{"compound": "4H-silicon carbide", "system": "C-on-Si antisite defect paired with a Ge dopant on a Si site, 4H host, defect with charge 0 and Cs point-group symmetry", "method": "HSE06 at r2SCAN's lattice", "average distance between the defect C atom and 4 neighboring C atoms [angstrom]": 1.664}